Simulation summary

Q: What does r2SCAN+rVV10 give for the (010) facet of orthorhombic Ba2MgHfSe5 (Cmc21) (half a plane of Se termination above Mg)?
A: The E − E_VBM of occupied surface states is 1.07 eV and the scalar surface stress ½ Tr f (positive if tensile) is 0.7 N/m.

Q: What does r2SCAN+U give for the (100) facet of orthorhombic Mn3SiO4F2 (Pnma) (2 F termination above MnO)?
A: The E − E_VBM of occupied surface states is 0.32 eV and the scalar surface stress ½ Tr f (positive if tensile) is 0.7 N/m.

Task: estimate the r2SCAN+U result for the (01-12) facet of rhombohedral NiPdO3 (R-3) (2 O termination above Ni).
Answer: E − E_VBM of occupied surface states 0.43 eV, E_CBM − ESS (lowest unoccupied surface state) 0.73 eV and scalar surface stress ½ Tr f (positive if tensile) 0.7 N/m

Q: What does r2SCAN+rVV10 give for the (010) facet of monoclinic C6H8MnO4 (C2/c) (MnH2O2 termination above 2 H)?
A: The E − E_VBM of occupied surface states is 0.25 eV, the E_CBM − ESS (lowest unoccupied surface state) is 0.37 eV and the scalar surface stress ½ Tr f (positive if tensile) is 0.0 N/m.

Task: estimate the r2SCAN result for the (100) facet of monoclinic SrZnV2O7 (P21/c) (O termination above O and SrZnVO2).
Answer: E − E_VBM of occupied surface states 0.17 eV and scalar surface stress ½ Tr f (positive if tensile) 0.1 N/m

Q: What does r2SCAN+U give for the (11-20) surface of hexagonal SrNiO3 (P63/mmc) (ending in O over SrNiO)?
A: The E − E_VBM of occupied surface states is 0.57 eV and the scalar surface stress ½ Tr f (positive if tensile) is -0.4 N/m.

Task: estimate the r2SCAN result for the (11-2) facet of monoclinic LaSbO4 (P21/c) (half a plane of O termination above O, 2 O, half a plane of O and Sb2O).
Answer: E − E_VBM of occupied surface states 0.42 eV, E_CBM − ESS (lowest unoccupied surface state) 0.10 eV and scalar surface stress ½ Tr f (positive if tensile) 1.8 N/m

Q: What does r2SCAN+rVV10 give for the (100) facet of orthorhombic Ba2As2S5 (Pca21) (S (out of AsS) termination above As (out of AsS) and S)?
A: The E − E_VBM of occupied surface states is 0.33 eV and the scalar surface stress ½ Tr f (positive if tensile) is -0.1 N/m.

Task: estimate the r2SCAN+rVV10 result for the (101) facet of monoclinic Na(H3PO4)(HSO4) (P21) (Na termination above H).
Answer: E − E_VBM of occupied surface states 0.71 eV and scalar surface stress ½ Tr f (positive if tensile) 0.2 N/m

Task: estimate the r2SCAN+rVV10 result for the (100) facet of orthorhombic C2H12N6O6S2Zn (Fdd2) (H termination above N (out of NO), 2 H (out of H3N), CNS (out of CNSO), O (out of CNSO), O, H, HN (out of H3N), O (out of NO), H, ZnH2 and NO).
Answer: E − E_VBM of occupied surface states 0.29 eV, E_CBM − ESS (lowest unoccupied surface state) 0.25 eV and scalar surface stress ½ Tr f (positive if tensile) 0.2 N/m

Task: estimate the r2SCAN result for the (101) facet of tetragonal Sr2CoN2 (I4/mmm) (Sr termination above N).
Answer: E − E_VBM of occupied surface states 0.16 eV and scalar surface stress ½ Tr f (positive if tensile) 0.3 N/m

Q: What does r2SCAN give for the (100) facet of orthorhombic NaBF4 (F termination above NaBF2)?
A: The E − E_VBM of occupied surface states is 0.28 eV and the scalar surface stress ½ Tr f (positive if tensile) is 0.2 N/m.

Q: What does r2SCAN+U+rVV10 give for the (100) facet of orthorhombic (NH4)2VOF4 (Pna21) (half a plane of H termination above NH2 (out of NH2V), O, 2 F (out of HF2), H (out of HF2), V (out of NH2V), H, H, half a plane of H and H)?
A: The E − E_VBM of occupied surface states is 0.43 eV and the scalar surface stress ½ Tr f (positive if tensile) is 0.1 N/m.

Q: What does r2SCAN give for the (10-1) surface of Na3GaF6 (P21/c) (ending in F over F, F and Na)?
A: The E − E_VBM of occupied surface states is 1.82 eV, the E_CBM − ESS (lowest unoccupied surface state) is 0.21 eV and the scalar surface stress ½ Tr f (positive if tensile) is 0.9 N/m.

Task: estimate the r2SCAN result for the (021) facet of monoclinic CsUVO6 (P21/c) (O (out of CsUV2O9) termination above CsUV2O8 (out of CsUV2O9) and O).
Answer: E − E_VBM of occupied surface states 0.74 eV and scalar surface stress ½ Tr f (positive if tensile) 0.4 N/m

Q: What does r2SCAN give for the (010) facet of orthorhombic PdF4 (Fdd2) (half a plane of F termination above half a plane of F and Pd) (remark: The electron affinity lies outside the usual range, so it may be wrong)?
A: The E − E_VBM of occupied surface states is 0.68 eV, the E_CBM − ESS (lowest unoccupied surface state) is 0.14 eV and the scalar surface stress ½ Tr f (positive if tensile) is 0.8 N/m.

Q: What does r2SCAN give for the (010) facet of monoclinic Ca2Mg2As3 (C2/m) (Ca2Mg2As3 termination above Ca2Mg2As3)?
A: The E − E_VBM of occupied surface states is 0.26 eV and the scalar surface stress ½ Tr f (positive if tensile) is 0.0 N/m.

Q: What does r2SCAN give for the (11-1) facet of monoclinic Sn2Nb2O7 (C2/m) (2 O termination above SnNb)?
A: The E − E_VBM of occupied surface states is 0.12 eV and the scalar surface stress ½ Tr f (positive if tensile) is -1.1 N/m.

Task: estimate the r2SCAN result for the (11-22) facet of trigonal LaInTeO6 (P312) (O termination above O).
Answer: E − E_VBM of occupied surface states 0.66 eV, E_CBM − ESS (lowest unoccupied surface state) 0.21 eV and scalar surface stress ½ Tr f (positive if tensile) 0.9 N/m

Task: estimate the r2SCAN result for the (001) facet of monoclinic Zn3Ta2O8 (C2/c) (half a plane of Zn termination above O, O, Ta, 2 O, Zn, 2 O, Ta, O, O, 2 Zn and O).
Answer: E − E_VBM of occupied surface states 0.17 eV and scalar surface stress ½ Tr f (positive if tensile) 0.7 N/m

Q: What does r2SCAN+rVV10 give for the (101) surface of Ba9La2S12 (C2/m) (ending in 2 S over Ba9La2S8)?
A: The E − E_VBM of occupied surface states is 0.29 eV and the scalar surface stress ½ Tr f (positive if tensile) is 0.7 N/m.

Q: What does r2SCAN give for the (100) facet of triclinic SrCuO2(O2) (P-1) (O termination above O, O and Sr)?
A: The E − E_VBM of occupied surface states is 0.20 eV and the scalar surface stress ½ Tr f (positive if tensile) is 0.1 N/m.

Q: What does r2SCAN give for the (10-14) facet of rhombohedral NaNdS2 (R-3m) (NaNdS2 termination above NaNdS2) (remark: 4f levels left out)?
A: The E − E_VBM of occupied surface states is 0.14 eV and the scalar surface stress ½ Tr f (positive if tensile) is 0.6 N/m.

Q: What does r2SCAN give for the (11-20) facet of beta-Si3N4 (half a plane of N termination above Si)?
A: The E − E_VBM of occupied surface states is 0.82 eV, the E_CBM − ESS (lowest unoccupied surface state) is 1.82 eV and the scalar surface stress ½ Tr f (positive if tensile) is 4.4 N/m.